DFT results

We ran optB86b-vdW on InGaFe6 (P4/mmm, tetragonal) (remark: doubtful: it includes the strain energy of another functional's geometry) and found that its formation energy from the elements is 0.02 eV atom⁻¹. When CsRbHgTe (P4222) is calculated with HSE06, the formation energy from the elements is -0.84 eV atom⁻¹. When Al3NiAg2Mo2 (P4mm, tetragonal) is calculated with r²SCAN, the formation energy from the elements is 0.08 eV atom⁻¹. When TaCs3O4 (Imm2, orthorhombic) is calculated with PBEsol, the formation energy from the elements is -2.26 eV atom⁻¹. We ran PBEsol on Sn2GeN (P63/mmc, hexagonal) and found that its formation energy from the elements is 0.31 eV atom⁻¹. We ran SevenNet-0 (machine-learned potential) on Sn2GeC (I-42d, tetragonal) and found that its formation energy from the elements is 0.62 eV atom⁻¹. We ran PBEsol on SnCu4Ni2Sb7 (Pm, monoclinic) and found that its formation energy from the elements is -0.02 eV atom⁻¹. When SnV2 (Cmcm, orthorhombic) is calculated with LDA (remark: doubtful: the cells may differ in a second way, such as a distortion that only some of them made, so their differences needn't come from the stated change), the formation energy from the elements is -0.05 eV atom⁻¹.